thermal ALD of Rh on Rh(111) from [RhCl(PF3)2]2, then H2O, doses: 10 Pa for 2 s then 100 Pa for 10 s, with 5 s purges / a mean-field microkinetic model on optB88-vdW//rev-vdW-DF2 (worse than guessing on published processes) (remark: this model missed its lab check; unlimited, CVD-like growth from an endless supply of gas, with solid RhO2 favoured) / net Rh GPC at 400 °C: 0.27 atoms/nm²